Computed values

tetragonal Zr2InGa2 (space group P4/mbm, no. 127), neutral Zr_i defect, periodic cell with 30 atoms by GGA-PBEsol -> density of states within about 0.4 eV of the Fermi level 0.526 states/eV per atom
Ca4PtBiO (space group I4mm), S substituting for O, 1 in 5 by GGA-PBEsol -> density of states within about 0.4 eV of the Fermi level 0.335 states/eV per atom
fluorite-type CoSi2, Cd_Si defect, x_Cd = 12.5% by HSE -> density of states within about 0.4 eV of the Fermi level 0.302 states/eV per atom
Ir8Al7Co (space group I4/mmm), close pair by r²SCAN -> density of states within about 0.4 eV of the Fermi level 0.161 states/eV per atom, spin polarisation near the Fermi level -3.61 %, net spin moment of the cell 5.269 μB, largest spin moment on one atom 2.115 μB
Mg2Pd5Au5 (space group C2/m), neutral Pd-on-Mg antisite, 36-atom cell by HSE12 -> density of states within about 0.4 eV of the Fermi level 0.232 states/eV per atom
rhombohedral Sc2Mn3Al (space group R-3m, no. 166), neutral Vac_Mn defect, periodic cell with 24 atoms by MVS -> density of states within about 0.4 eV of the Fermi level 0.969 states/eV per atom
tetragonal TiNb14Al (space group P4/mmm, no. 123), neutral Ti_Nb defect (site 2 of 5), periodic cell with 32 atoms by HSE -> density of states within about 0.4 eV of the Fermi level 1.005 states/eV per atom
CaRh4P3 (space group P4/mmm), neutral P-on-Ca antisite, 32-atom cell by HSE -> density of states within about 0.4 eV of the Fermi level 0.276 states/eV per atom
orthorhombic Zr4BN2 (space group Cmcm, no. 63), O_N defect, 1 out of 12 by LDA -> density of states within about 0.4 eV of the Fermi level 0.445 states/eV per atom
tetragonal VCu3 (space group I4/mmm, no. 139) by TM -> density of states within about 0.4 eV of the Fermi level 0.655 states/eV per atom
rhombohedral PtAgBi6 (space group R-3, no. 148) by r2SCAN+SOC (remark: doubtful) -> density of states within about 0.4 eV of the Fermi level 0.515 states/eV per atom
trigonal Ag4Cu5 (space group P3m1, no. 156) by r²SCAN -> density of states within about 0.4 eV of the Fermi level 0.275 states/eV per atom
α-Sr2VO4 (space group I4/mmm), Al substituting for V, 1 in 5 by vdW-DF2 -> density of states within about 0.4 eV of the Fermi level 0.234 states/eV per atom, spin polarisation near the Fermi level 68.77 %, net spin moment of the cell 2.712 μB, largest spin moment on one atom 0.623 μB
orthorhombic CoCuIn (space group Cmcm, no. 63), Ga_In defect, 1 out of 8 by GGA-PBEsol -> density of states within about 0.4 eV of the Fermi level 0.750 states/eV per atom, net spin moment of the cell 0.090 μB, largest spin moment on one atom 1.262 μB
hexagonal Ta2Nb2MoP5 (space group P-6m2, no. 187), neutral Ta_i defect, periodic cell with 30 atoms by N12 -> density of states within about 0.4 eV of the Fermi level 0.394 states/eV per atom
orthorhombic Ca2Ni3GaSi4 (space group C222, no. 21), Pd_Ni defect (4-fold site), 1 out of 9 by r²SCAN -> density of states within about 0.4 eV of the Fermi level 0.365 states/eV per atom